First-principles data

[PBEsol + Boltzmann transport with a constant mean free path] YRh2B2C (space group I4/mmm), r2SCAN structure (remark: the same calculation in r2SCAN missed its lab check): Hall carrier concentration nH at 295 K (from the magnitude of the mean RH) = 2.33 ×10²² cm⁻³, Hall mobility per nm of mean free path at 295 K = 2.06 cm²/Vs
[LAK + Boltzmann transport with a constant mean free path] CuLi₂Sn (space group F4̄3m), r2SCAN-relaxed structure (remark: the same calculation in r2SCAN missed its lab check): Hall carrier concentration nH at 295 K (from the magnitude of the mean RH) = 2.85 ×10²² cm⁻³, Hall mobility per nm of mean free path at 295 K = 1.96 cm²/Vs
[PBEsol + Boltzmann transport with a constant mean free path] LuOs₂ (space group P6₃/mmc), r2SCAN-relaxed structure (remark: the same calculation in r2SCAN missed its lab check; so anisotropic that a polycrystal's value can lie far from the mean): Hall carrier concentration nH at 295 K (from the magnitude of the mean RH) = 4.20 ×10²² cm⁻³, Hall mobility per nm of mean free path at 295 K = 1.44 cm²/Vs
[LAK + Boltzmann transport with a constant mean free path] N₅Nb₄ (space group I4/m), r2SCAN-relaxed structure (remark: the same calculation in r2SCAN missed its lab check; so anisotropic that a polycrystal's value can lie far from the mean): Hall carrier concentration nH at 295 K (from the magnitude of the mean RH) = 1.09 ×10²² cm⁻³
[r2SCAN with spin–orbit coupling + Boltzmann transport with a constant mean free path] orthorhombic Pt₃Si, at the r2SCAN equilibrium geometry, lattice constants ordered c < a < b (remark: the same calculation in r2SCAN missed its lab check): Hall carrier concentration nH at 295 K (from the magnitude of the mean RH) = 1.44 ×10²² cm⁻³, Hall mobility per nm of mean free path at 295 K = 1.16 cm²/Vs
[r2SCAN + Boltzmann transport with a constant mean free path] Al₂CNb₃ (space group P4₁32), r2SCAN-relaxed structure (remark: this method missed its lab check): Hall carrier concentration nH at 295 K (from the magnitude of the mean RH) = 0.480 ×10²² cm⁻³, Hall mobility per nm of mean free path at 295 K = 3.72 cm²/Vs
[r2SCAN with spin–orbit coupling + Boltzmann transport with a constant mean free path] pararammelsbergite (As₂Ni), crystal structure from r²SCAN, cell edges a, b, c in order of increasing length (remark: the same calculation in r2SCAN missed its lab check): Hall carrier concentration nH at 295 K (from the magnitude of the mean RH) = 1.61 ×10²² cm⁻³, Hall mobility per nm of mean free path at 295 K = 0.685 cm²/Vs
[r2SCAN with spin–orbit coupling + Boltzmann transport with a constant mean free path] Al₃Os₂ (space group I4/mmm), r2SCAN-relaxed structure (remark: the same calculation in r2SCAN missed its lab check; so anisotropic that a polycrystal's value can lie far from the mean): Hall carrier concentration nH at 295 K (from the magnitude of the mean RH) = 1.78 ×10²² cm⁻³, Hall mobility per nm of mean free path at 295 K = 2.15 cm²/Vs
[LAK + Boltzmann transport with a constant mean free path] Au₂Sc₂Sn (space group P4/mbm), r2SCAN-relaxed structure (remark: the same calculation in r2SCAN missed its lab check; so anisotropic that a polycrystal's value can lie far from the mean): Hall carrier concentration nH at 295 K (from the magnitude of the mean RH) = 2.88 ×10²² cm⁻³, Hall mobility per nm of mean free path at 295 K = 1.16 cm²/Vs
[HSE06 + Boltzmann transport with a constant mean free path] Ir₄Sn₄Sr₃ (space group I4̄3m), r2SCAN-relaxed structure (remark: the same calculation in r2SCAN missed its lab check; the mean Hall coefficient's sign depends on the scattering that is assumed): Hall carrier concentration nH at 295 K (from the magnitude of the mean RH) = 5.42 ×10²² cm⁻³, Hall mobility per nm of mean free path at 295 K = 0.390 cm²/Vs
[LAK + Boltzmann transport with a constant mean free path] Br₃GaLa₃ (space group Pm3̄m), r2SCAN-relaxed structure (remark: the same calculation in r2SCAN missed its lab check; without dispersion, so weakly bound layers or chains may lie too far apart): Hall carrier concentration nH at 295 K (from the magnitude of the mean RH) = 0.556 ×10²² cm⁻³, Hall mobility per nm of mean free path at 295 K = 2.38 cm²/Vs
[HSE06 + Boltzmann transport with a constant mean free path] AuCa₃ (space group Pnma), at the r2SCAN equilibrium geometry, lattice constants ordered c < a < b (remark: the same calculation in r2SCAN missed its lab check): Hall carrier concentration nH at 295 K (from the magnitude of the mean RH) = 7.45 ×10²² cm⁻³, Hall mobility per nm of mean free path at 295 K = 0.410 cm²/Vs